MFM capacitor at V = 0 (film: Pca21 Hf₀.₅Zr₀.₅O₂ (001), both electrodes: W (110)), 8 cation planes thick, ordered alloy, bcc W strained to fit the film, abrupt single-domain model, polarization counted from cubic fluorite, with Mo in place of the metal of the electrode's first plane at its top interface, polarized toward the top interface; LDA on r2SCAN+rVV10 geometries (remark: not checked against measurements); out-of-plane E-field in the film (negative if depolarizing): 0.5 MV/cm